Rh (space group Fm-3m), adsorbed atomic Cl on the (111) surface, unreconstructed, with the B step (close-packed, with a triangular microfacet), on the vicinal (332) surface with terraces 12.3 Å wide, one Cl per 8.0 Å of step, with Cl at the step, in an fcc hollow, bonded to 2 Rh of the step's edge and 1 Rh of the terrace by DFT (PBEsol) -> vertical distance above the unrelaxed step edge 1.74 Å, lateral position relative to the bulk-terminated step edge (lower-terrace side positive) -0.69 Å, shortest chlorine-rhodium distance 2.38 Å